Calculated properties

Task: estimate the HSE06 hybrid DFT result for a F atom occupying a S lattice site (FS) in cubic ordered ZnSe0.75S0.25 (space group P-43m).
Answer: transition level above valence band (+1/-1) 2.22 eV and transition level below conduction band (+1/-1) 0.37 eV

Task: estimate the HSE06 hybrid DFT result for a Li atom occupying a Mg lattice site (LiMg) in trigonal Mg2O4Si (space group P-3m1) (site 3f at 0.5 0 0.5) (remark: further charges may be stable).
Answer: transition level above valence band (0/-1) 0.94 eV and transition level below conduction band (0/-1) 5.73 eV

Q: What does HSE06 hybrid DFT give for a Cr atom occupying a Si lattice site (CrSi) in high-BaO5Si2 (site 8f at 0.07 0.11 0.77)?
A: The transition level above valence band (-1/-2) is 5.79 eV and the transition level below conduction band (-1/-2) is 0.79 eV.

Task: estimate the r2SCAN+rVV10 with HSE06 band edges result for a Sn atom occupying an As lattice site (SnAs) in anorpiment (As2S3) (space group P-1) (site 2i at 0.06 0.14 0.33).
Answer: transition level above valence band (0/-1) 0.87 eV and transition level below conduction band (0/-1) 1.76 eV

Q: What does HSE06 hybrid DFT give for a Tb atom occupying a Sr lattice site (TbSr) in monoclinic Ga2O4Sr (space group P2_1/c) (site 4e at 0.2 0.15 0.2) (remark: further charges may be stable; 4f levels left out)?
A: The transition level above valence band (+1/0) is 4.53 eV and the transition level below conduction band (+1/0) is 0.04 eV.

Task: estimate the DD-RSH-CAM result for Te vacancy in Cd7ZnTe8 (space group F-43m) (site 16e at 0.38 0.38 0.38) (remark: further charges may be stable).
Answer: transition level above valence band (+2/0) 1.04 eV and transition level below conduction band (+2/0) 0.97 eV

Task: estimate the HSE06 hybrid DFT result for Pt on Si's site next to Zn on Si's site in diamond cubic Si (space group Fd-3m).
Answer: transition level above valence band (0/-1) 0.94 eV and transition level below conduction band (0/-1) 0.21 eV

Task: estimate the r2SCAN with HSE06 band edges result for a Mg self-interstitial (Mg_i) in α-AgMgSb (remark: further charges may be stable).
Answer: transition level above valence band (+2/+1) 0.28 eV, transition level below conduction band (+2/+1) 0.01 eV, transition level above valence band (+1/0) 0.29 eV and transition level below conduction band (+1/0) 0.00 eV